r²SCAN predicts that YAcAs$_2$O$_8$ in I-4 has an electron DOS effective mass of 0.45 m_e, an effective density of states in the conduction band at 300 K of 7.5e+18 cm⁻³, a splitting between the lowest and second-lowest conduction bands of 1.31 eV, a m$_h$* of 3.3 m_e, a valence-band density-of-states effective mass of 6.8 m_e and a 300 K effective density of valence-band states N$_V$ of 4.4e+20 cm⁻³. r2SCAN+rVV10 gives RbKCdCl$_4$ (rubidium potassium cadmium chloride) in I4mm an electron DOS effective mass of 0.53 m_e, an effective density of states in the conduction band at 300 K of 9.7e+18 cm⁻³, a splitting between the lowest and second-lowest conduction bands of 1.90 eV, a m$_h$* of 1.9 m_e, a valence-band density-of-states effective mass of 4.7 m_e and a 300 K effective density of valence-band states N$_V$ of 2.5e+20 cm⁻³. r²SCAN predicts that YCeAsO$_2$ in I4mm has an electron DOS effective mass of 24 m_e, an effective density of states in the conduction band at 300 K of 3e+21 cm⁻³, a splitting between the lowest and second-lowest conduction bands of 0.00 eV, a m$_h$* of 0.71 m_e, a valence-band density-of-states effective mass of 2.6 m_e and a 300 K effective density of valence-band states N$_V$ of 1e+20 cm⁻³. r2SCAN+rVV10 gives TiSnTe$_6$ (titanium tin telluride) in C2/m an electron DOS effective mass of 0.65 m_e, an effective density of states in the conduction band at 300 K of 1.3e+19 cm⁻³, a splitting between the lowest and second-lowest conduction bands of 0.15 eV, a m$_h$* of 0.43 m_e, a valence-band density-of-states effective mass of 1.3 m_e and a 300 K effective density of valence-band states N$_V$ of 3.9e+19 cm⁻³. r²SCAN gives Ca$_7$H$_{12}$At$_2$ in P-6 an electron DOS effective mass of 3.0 m_e, an effective density of states in the conduction band at 300 K of 1.3e+20 cm⁻³, a splitting between the lowest and second-lowest conduction bands of 0.12 eV, a m$_h$* of 1.6 m_e, a valence-band density-of-states effective mass of 2.5 m_e and a 300 K effective density of valence-band states N$_V$ of 9.7e+19 cm⁻³. r2SCAN+rVV10 gives CuC$_{12}$N$_4$H$_8$Br$_2$ in P-1 an electron DOS effective mass of 9.0 m_e, an effective density of states in the conduction band at 300 K of 6.7e+20 cm⁻³, a ΔE to next CB (same spin) of 0.91 eV, an energy distance to the bottom of the conduction band of opposite spin of 0.96 eV, a m$_h$* of 16 m_e and a valence-band density-of-states effective mass of 11 m_e. r²SCAN predicts that MgB$_2$S$_4$O$_{16}$ in C2/c has an electron DOS effective mass of 0.63 m_e, an effective density of states in the conduction band at 300 K of 1.3e+19 cm⁻³, a splitting between the lowest and second-lowest conduction bands of 0.56 eV, a m$_h$* of 31 m_e, a valence-band density-of-states effective mass of 20 m_e and a 300 K effective density of valence-band states N$_V$ of 2.2e+21 cm⁻³. r2SCAN+U gives SrAmTiO4 in I4mm an electron DOS effective mass of 3.4 m_e, an effective density of states in the conduction band at 300 K of 1.6e+20 cm⁻³, a ΔE to next CB (same spin) of 0.25 eV, a m$_h$* of 30 m_e, a valence-band density-of-states effective mass of 15 m_e and a 300 K effective density of valence-band states N$_V$ of 1.4e+21 cm⁻³. r2SCAN+U+rVV10 gives W$_2$O$_2$Te$_3$Se$_4$Cl$_8$ in Cc an electron DOS effective mass of 3.4 m_e, an effective density of states in the conduction band at 300 K of 1.6e+20 cm⁻³, a ΔE to next CB (same spin) of 0.00 eV, an energy distance to the bottom of the conduction band of opposite spin of 0.22 eV, a m$_h$* of 3.1 m_e and a valence-band density-of-states effective mass of 3.0 m_e. r²SCAN predicts that Gd(IO3)3 in P21/c has an electron DOS effective mass of 5.8 m_e, an effective density of states in the conduction band at 300 K of 3.5e+20 cm⁻³, a ΔE to next CB (same spin) of 0.00 eV, an energy distance to the bottom of the conduction band of opposite spin of 0.02 eV, a m$_h$* of 3.2 m_e and a valence-band density-of-states effective mass of 2.1 m_e. r2SCAN+rVV10 gives C$_7$H$_5$Br$_2$O$_2$Re in P2$_1$/m an electron DOS effective mass of 1.7 m_e, an effective density of states in the conduction band at 300 K of 5.3e+19 cm⁻³, a splitting between the lowest and second-lowest conduction bands of 0.24 eV, a m$_h$* of 3.3 m_e, a valence-band density-of-states effective mass of 6.1 m_e and a 300 K effective density of valence-band states N$_V$ of 3.8e+20 cm⁻³. r²SCAN gives ScCuOSe in P4/nmm an electron DOS effective mass of 6.2 m_e, an effective density of states in the conduction band at 300 K of 3.9e+20 cm⁻³, a splitting between the lowest and second-lowest conduction bands of 0.00 eV, a m$_h$* of 0.74 m_e, a valence-band density-of-states effective mass of 4.0 m_e and a 300 K effective density of valence-band states N$_V$ of 2e+20 cm⁻³.